DFT results

At the r2SCAN+rVV10//rev-vdW-DF2 level, the reaction Mo((CH3)3CNH)((CH3)3CN)(NH3)* → Mo((CH3)3CNH)((CH3)3CN)(NH2)* + H* on Mo/N-terminated β-Mo2N(001) (remark: the same calculation in rev-vdW-DF2 missed its lab check; the program warned about an electronic state; the barrier may be too low, as DFT didn't follow the whole path) shows an activation energy (E_a) relative to the adsorbed reactant state of 0.80 eV. According to ωB97M-V//r2SCAN+rVV10, the reaction O-H* + RuCp2 → O-Ru(C5H5)* + CpH (RuCp2 = bis(cyclopentadienyl)ruthenium) on methylated a-SiO2 representing SiOCH, with surface densities of 2.8 nm⁻² for Si-CH3 and 1.4 nm⁻² for OH (1.45 nm² periodic slab model) (remark: r2SCAN+rVV10 missed its lab check on barriers; a lower path may exist; one patch of a glass that a learned potential made; the slab may have a lower form) has a reaction barrier from the adsorbed state of 2.46 eV and an E_TS relative to the separated reactants of 1.65 eV. According to rev-vdW-DF2 with HSE06 band edges, the point defect P_Si in tetragonal ordered Ge0.25Si0.75 (#115) (ordered alloy, Wyckoff position 1c with 4 Si neighbors at an average distance of 2.36 Å, chemical potentials of the pure elements) (remark: not checked against measurements) has an E_form (E_F at midgap) of 0.00 eV and a most stable charge state with the Fermi level at midgap of 1 e. According to r2SCAN+rVV10, ZnMe2 adsorbed on bare β-Ga2O3(010) (molecularly adsorbed at 0.73 per nm²) (remark: the surface is metastable, as it has a lower form; at best metastable, as a reacted form is lower in r2SCAN+rVV10) has a length of the shortest adsorbate-to-surface Zn-Ga bond of 2.41 Å, a length of the shortest adsorbate-to-surface C-Ga bond of 2.10 Å, a length of the shortest adsorbate-to-surface Zn-O bond of 1.99 Å, a largest Δd(Zn-C) on adsorption of 0.253 Å and a largest Δd(C-H) on adsorption of 0.019 Å. At the HISS level, a vacancy of N in wurtzite AlN (P63mc) (net spin 1 μB at charge 0 and 0 μB at charge -1) (remark: the spin is unsure; such values missed their lab check) shows a classical (Franck-Condon) emission energy for radiative electron capture at charge 0 of 0.32 eV, a vertical defect-to-conduction-band transition energy, initial charge -1 of 2.11 eV, an E_em for hole capture at q = -1 (vertical, if radiative) of 4.51 eV and a vertical photoionization energy for hole emission from charge state 0 of 6.29 eV. At the rev-vdW-DF2 level, O in place of one Si atom 4.5 Å below the Si-terminated hexagonal MoSi2(10-11) surface (oxygen relaxes away from the ideal site) shows a vertical offset of O above the highest atoms of the clean substrate of -3.53 Å, a distance of O from the ideal lattice position of 1.14 Å, an O–Si nearest-neighbour distance of 1.70 Å, a QTAIM charge of O of -1.40 e and a largest host-lattice atomic displacement u_max of 0.27 Å. According to r2SCAN+rVV10, wurtzite GaN co-doped with Mg (25% of cation sites) and Nb (12.5% of cation sites) (zero stress, single Ga30Mg12Nb6N48 SQS, monodomain state) has a clamped-ion piezoelectric coefficient e33 of -0.79 C/m2, an internal-strain term of e33 of 2.08 C/m2 and an elastic constant C33 without internal-strain relaxation of 389 GPa. At the r2SCAN-D4//ωB97X-D3(BJ) level, the electron-attachment-induced cleavage of vapor-phase NbCl4 into neutral NbCl3 and the atomic chlorine anion (remark: not checked against measurements) shows a thermochemical threshold at 0 K of 0.68 eV. According to r2SCAN+rVV10, the reaction [C6H17N2Si]* + Ru(EtCp)(NC4H4) → EtCp* + [C6H17N2Si]Ru(NC4H4)* (Ru(EtCp)(NC4H4) = (ethylcyclopentadienyl)(pyrrolyl)ruthenium) at a full inhibitor layer of bis(dimethylamino)dimethylsilane (bound by SiMe2(NMe2)2 → SiC6H17N2* + ½ H2; 1.9 per nm²) on bare ruthenium(0001) (1.57 nm² periodic slab model) (remark: not checked against measurements; from a constrained structure, not a true saddle) has an E_TS relative to the separated reactants of 3.53 eV and a reaction barrier from the adsorbed state of 4.29 eV. At the harmonic transition-state theory on rev-vdW-DF2 level, the reaction COOH* → CO* + OH* on Ni(111) (remark: this method missed its lab check on barriers) shows a log₁₀ of the forward rate constant k_f (s⁻¹) at 200 °C of 9.2, a log₁₀ of the forward rate constant k_f (s⁻¹) at 300 °C of 10.0, a log₁₀ of the forward rate constant k_f (s⁻¹) at 400 °C of 10.5 and a log10(k_rev/s⁻¹) at 300 °C, per site at unit coverages of 0.1. According to r2SCAN-D4//ωB97X-D3(BJ), the gas-phase dissociative electron attachment e⁻ + Hdmae → dmae⁻ + H (parent molecule: 2-dimethylaminoethanol, dmae: 2-dimethylaminoethoxyl radical) (remark: not checked against measurements) has a thermochemical threshold at 0 K of 2.50 eV. At the RPBE//rev-vdW-DF2 level, the reaction O2* → 2 O* on W(110) (remark: it probably has a faster way to split; the saddle is mainly another motion than the bond's breaking) shows an activation energy (E_a) relative to the adsorbed reactant state of 0.18 eV and a transition-state energy referenced to the vapor-phase reactant of -0.99 eV. According to HSE06 on r2SCAN geometries, an O atom (bonded to 2 In and 1 Ga; 3.46 Å from the defect) at interstitial H (charge -1; as a hydroxyl; nearest metals Ga at 2.5 Å, Zn at 2.7 Å, In at 2.7 Å, Zn at 3.1 Å and In at 3.2 Å) in a-InGaZnO (In:Ga:Zn = 4:1:1) (remark: such values missed their lab check; a learned potential made the glass; it may ionize in a larger cell; metals trap two of the electrons, and in HSE06 such forms are almost never as stable as charge +1) has a ¹⁷O quadrupole coupling constant (C_Q) of -3.69 MHz. At the r2SCAN+rVV10 with HSE06 band edges level, C on W's site in 2H-WSe2 (P63/mmc) shows a lowest stable charge state of -2 e. According to a collision-limit estimate on CCSD(T)//PBE0-D3(BJ), the gas-phase reaction Cr(CO)5(NH3) → Cr(CO)4(NH3) + CO (remark: not checked against measurements; the program warned about an electronic state) has an upper bound on log10(k∞/s⁻¹) at 200 °C of 2.9, an upper bound on log10(k∞/s⁻¹) at 300 °C of 5.7 and an upper bound on log10(k∞/s⁻¹) at 400 °C of 7.6. At the transition-state theory on r2SCAN+rVV10 level, the reaction MoO2Cl2 → MoO2Cl* + Cl* on bare copper(111) (supercell area 0.88 nm², p_gas = 10 Pa) (remark: this method missed its lab check on sticking probabilities; the product can fall back, so it assumes a further step that takes 1 s) shows a base-10 logarithm of the per-site net rate in s⁻¹ at 150 °C, assuming no competing reactions of 4.2, a base-10 logarithm of the per-site net rate in s⁻¹ at 250 °C, assuming no competing reactions of 3.8, a base-10 logarithm of the per-site net rate in s⁻¹ at 350 °C, assuming no competing reactions of 1.9 and a base-10 logarithm of the per-site net rate in s⁻¹ at 450 °C, assuming no competing reactions of -0.1. According to r2SCAN+rVV10, the clean Ag(100) surface after uptake of 12.0 Cl atoms/nm² (in-plane supercell area: 1.33 nm2) (remark: a rebuilt layer, which a real surface needn't reach; from a provisional projection) has an ICOHP_avg,before of retained Ag–Ag back bonds for surface Ag that ends up bonded to 1 added Cl of -0.60 eV and a final-state average ICOHP of the unbroken back bonds to Ag of surface Ag atoms having 1 added Cl neighbors of -0.60 eV. According to r2SCAN-D4/SMD//B3LYP-D4, the aqueous cleavage of the Si-Si bond of SiH2(OH)-SiH2BH3⁻ (a cluster model of boron-doped silicon) by F⁻ (extra explicit waters: 3, etchant: 1 M, mechanism: associative) (remark: this method missed its lab check; continuum solvation is poor at so high a charge) has a reactant-complex free energy at 25 °C, referenced to the free reactants of 22.3 kJ mol⁻¹, a G_rel of the 1st TS (forming Si–F bond, 25 °C, zero at separated reactants) of 65.2 kJ mol⁻¹, a ΔG(INT) vs. separated reactants (adduct, 25 °C) of 53.7 kJ mol⁻¹, a Gibbs free energy change from the separate reactants to transition state 2 (Si–Si bond rupture with 2 H transfers) at 25 °C of 115.2 kJ mol⁻¹ and a ΔG_PC relative to isolated reactants (T = 25 °C) of -65.7 kJ mol⁻¹. At the r²SCAN level, the point defect Re_Si in zinc blende Si0.5Ge0.5 (#216) (ordered-alloy cell, N↑ − N↓ equivalent to 1 μB with defect charge 0 and 0 μB with defect charge -1) (remark: such values missed their lab check) shows a reorganization energy in charge state 0, from the optimized geometry of charge state -1 of 0.04 eV, an electron–phonon coupling strength (Huang–Rhys factor) in charge state 0, from the geometry of charge state -1 of 1.6, a ħΩ (charge 0, 0/-1 configuration coordinate) of 25 meV, a reorganization energy in charge state -1, from the optimized geometry of charge state 0 of 0.04 eV, an electron–phonon coupling strength (Huang–Rhys factor) in charge state -1, from the geometry of charge state 0 of 1.6 and a ħΩ (charge -1, 0/-1 configuration coordinate) of 26 meV. At the PBE0-D3(BJ)//ωB97X-D3(BJ) level, the dissociation of MoCl5(OH) into MoCl4(OH) and Cl in the gas phase (remark: not checked against measurements) shows a 0 K bond dissociation energy of 1.28 eV. According to transition-state theory on r2SCAN+rVV10, a single Ir adatom on the Ir_0.75Ti_0.25 surface alloy on Ir(111) (alloyed in the top layer only) (remark: not checked against measurements; the added element's arrangement is assumed) has an adatom hop rate per path along the easy diffusion direction at 25 °C of 700000 s⁻¹, an adatom hop rate per path along the easy diffusion direction at 100 °C of 1.4e+07 s⁻¹, an adatom hop rate per path along the easy diffusion direction at 250 °C of 4.3e+08 s⁻¹ and an adatom hop rate per path along the easy diffusion direction at 400 °C of 2.8e+09 s⁻¹. According to r2SCAN+rVV10, zinc blende Al0.67Sc0.33N with B on 2.08% of the cation sites (stress-free, one quasi-random Al31Sc16BN48 cell) has a cell volume normalised by the number of cation sites of 23.02 Å³. At the r2SCAN on r2SCAN+rVV10 geometries level, the adsorbed product of the step O-H* + O-Hf(MeCp)2(OMe)* → (O)2Hf(MeCp)2* + MeOH (earlier: Hf(MeCp)2Me(OMe) binds at O-H and loses Me as CH4) on HfO2(-111) (monoclinic, hydroxylated, 2.3 terminal OH nm⁻² + 2.3 bridging OH nm⁻²) (adsorbed at a surface density of 0.76 × 10¹⁴ per cm²) (remark: the product may have lower forms) shows an adsorbate-induced VL shift vs. the surface before adsorption of -0.76 eV. According to r2SCAN + Boltzmann transport with a constant relaxation time, cubic Li-Pt-In compound LiPtIn2 (#225) (structure optimized with r2SCAN) (remark: this method missed its lab check on Hall coefficients for a constant mean free path) has a weak-field ordinary Hall coefficient at 295 K of 1.76 ×10⁻¹⁰ m³/C. At the ωB97M-V//ωB97X-D3(BJ) level, gaseous NBr2⁻ (triplet, in loosely held pieces, anion of: nitrogen dibromide) shows an electronic energy difference (singlet minus triplet) of 0.28 eV. According to GGA-PBEsol, Mo migration by the vacancy mechanism in Nb (Im-3m) (path: the lowest for long-range travel, on Nb's site, paired with a vacancy of Nb) (remark: a rival form or path lies close; an unconfirmed saddle; this method missed its lab check) has a migration volume (positive if pressure raises the barrier) of 0.2 Å³. According to HISS, a threefold-coordinated Si atom (C_3≡Si•) near the interface of SiO2 on polar 4H-SiC faces (0.8 Å into the 4H-SiC from interface 1, the Si face, (0001), of 4H-SiC against SiO2, total charge 0, reaction: Si• + NH3 → Si-NH2 + H) (remark: one path at one site in one model; an end point may not be fully relaxed; more than one step, with one saddle converged; not checked against measurements) has a backward barrier of 0.46 eV. At the RPBE//r2SCAN+rVV10 level, the etch step (*Ge)3GeCl + HF(g) → (*Ge)3GeF + HCl(g) (HF replacing Cl) on Ge(111) surface with each topmost Ge atom bonded to one Cl atom (lateral cell size: 1.25 nm²) (remark: not checked against measurements) shows an E_ads = E(surface + reactant) − E(surface) − E(reactant) of 0.02 eV, an E(separated products) − E(separated reactants) of 0.16 eV, a reaction energy from separated reactants to adsorbed products of 0.14 eV and a desorption energy of the gas-phase product of 0.02 eV. According to LAK on r2SCAN geometries, an In atom (bonded to 6 O at 2.10 to 2.30 Å) in a-InGaZnO (In:Ga:Zn = 5:1:6) (defect-free, melt-quenched sample 3) (remark: such values missed their lab check, which had only other elements; a learned potential made the glass) has a nuclear quadrupole interaction constant C_Q(¹¹⁵In) of -85 MHz. According to LC-ωPBE-D3(BJ)/SMD//B3LYP-D4, the solution-phase reaction HF + Ge(OH)3(NH2) → NH3 + GeF(OH)3 (solvent: water) (un-ionized molecules at 1 M in pure water, without explicit solvation) (remark: checked against only a few measurements; the continuum hydrates HF too weakly) has a Gibbs free energy of reaction at 25 °C of -41.8 kJ mol⁻¹. At the RPBE + defect scattering theory level, Si vacancy in CaSi (Cmcm) (remark: not checked against measurements) shows a Tr(Δρ_0)/(3c) (c → 0) of 50.7 μΩ cm per at.%. At the r2SCAN+rVV10 level, a free-standing ZrO2 slab (parent phase: antipolar orthorhombic Pbca, orientation: (201), cation layers: 5) (indexed with a = 10.1 Å, b = 5.3 Å, c = 5.1 Å, no adsorbates) (remark: not checked against measurements) shows a bulk energy difference ΔE, parent phase minus monoclinic (P21/c) phase of 21.0 meV per cation.